First-principles data

bcc Mo(110) / 7 atomic planes of N-terminated rock-salt TiN(111) / fcc Cu(111) junction, bottom-to-top order, 10:9:12 commensurate interface supercell (surface cells per layer), max. strain 1.9%, layer-to-layer twist of close-packed rows 0°, then 29° by DFT-r2SCAN (remark: an idealized interface) => net Bader charge per unit area of the lower Mo 10.0 e/nm², net Bader charge of the TiN normalised by interface area -14.5 e/nm², net Bader charge per unit area of the upper Cu 4.5 e/nm²
junction formed by CsCl-type ScAl(110) on bcc Mo(110), layers listed bottom to top, 9:4 commensurate supercell, up to 0.4% strain, close-packed directions misaligned by 19° between successive crystals by DFT-r2SCAN (remark: an idealized interface) => net Bader charge per unit area of the lower Mo -5.1 e/nm², net Bader charge per unit area of the upper ScAl 5.1 e/nm²
the bcc Mo(110) / 4 atomic planes of rock-salt TiN(001) / bcc Mo(110) junction, listed from the bottom up, matched at 7:5:7 surface cells, strained by up to 2.6%, each crystal's close-packed rows turned from the last one's by 9° then 9° by DFT-r2SCAN (remark: an idealized interface) => net Bader charge per unit area of the lower Mo 1.1 e/nm², net Bader charge of the TiN normalised by interface area -2.2 e/nm², net Bader charge per unit area of the upper Mo 1.1 e/nm²
bcc Mo(110) / 3 atomic planes of N-terminated rock-salt TiN(111) / hcp Ru(0001) junction, bottom-to-top order, 14:12:15 commensurate interface supercell (surface cells per layer), max. strain 3.8%, layer-to-layer twist of close-packed rows 0°, then 19° by DFT-r2SCAN (remark: an idealized interface) => net Bader charge per unit area of the lower Mo 9.9 e/nm², net Bader charge of the TiN normalised by interface area -14.5 e/nm², net Bader charge per unit area of the upper Ru 4.6 e/nm²
bcc Mo(110) / Mo-terminated A15 Mo3Si(001) junction, layers listed bottom to top, 20:6 commensurate supercell, up to 2% strain, close-packed directions misaligned by 10° between successive crystals by DFT-r2SCAN (remark: an idealized interface) => net Bader charge per unit area of the lower Mo 0.3 e/nm², net Bader charge per unit area of the upper Mo3Si -0.3 e/nm²
junction formed by CsCl-type RuAl(110) on bcc Mo(110), layers listed bottom to top, 11:6 commensurate supercell, up to 0.6% strain, close-packed directions misaligned by 9° between successive crystals by DFT-r2SCAN (remark: an idealized interface) => net Bader charge per unit area of the lower Mo 0.8 e/nm², net Bader charge per unit area of the upper RuAl -0.8 e/nm²
the bcc Mo(110) / about 10 Å of melt-quenched W2B / bcc Mo(110) junction, the lowest in energy of 3 small samples, listed from the bottom up, close-packed rows parallel by DFT-r2SCAN (remark: a learned potential made the glass) => net Bader charge per unit area of the lower Mo 1.5 e/nm², net Bader charge of the W2B normalised by interface area -4.0 e/nm², net Bader charge per unit area of the upper Mo 2.6 e/nm²
the bcc Mo(110) / C40 VSi2(0001) junction, listed from the bottom up, matched at 10:4 surface cells, strained by up to 0.8%, each crystal's close-packed rows turned from the last one's by 4° by DFT-r2SCAN (remark: an idealized interface) => net Bader charge per unit area of the lower Mo 0.9 e/nm², net Bader charge per unit area of the upper VSi2 -0.9 e/nm²